Simulation summary

hybrid DFT (HSE06) predicts that Rh4Cu6NiRu (P-1) (remark: doubtful: it includes the strain energy of another functional's geometry) has a heat of formation of 0.10 eV atom⁻¹. SCAN gives MnGa₂ (P4/mmm, tetragonal) (remark: doubtful: it includes the strain energy of another functional's geometry) a heat of formation of -0.18 eV atom⁻¹. DFT (PBEsol) predicts that As2SeOBr2 (Pm) (remark: doubtful: it includes the strain energy of another functional's geometry) has a heat of formation of -0.55 eV atom⁻¹. r²SCAN+D4 predicts that C₄H₄I₂ (P1̄, triclinic) (remark: doubtful: it includes the strain energy of another functional's geometry) has a heat of formation of 0.06 eV atom⁻¹. PET-OMat-S (machine-learned potential) gives Sr₂NiPdTe₄ (C2/m, monoclinic) a heat of formation of -0.83 eV atom⁻¹. DFT (PBEsol) predicts that MnFePb2 (P4/mmm) has a heat of formation of 0.63 eV atom⁻¹. MACE-MPA-0 (machine-learned potential) gives Mo₂RhNi (Pmmn, orthorhombic) a heat of formation of -0.10 eV atom⁻¹. r²SCAN+rVV10 gives AuInSn (R3m) (remark: doubtful: it includes the strain energy of another functional's geometry) a heat of formation of -0.04 eV atom⁻¹.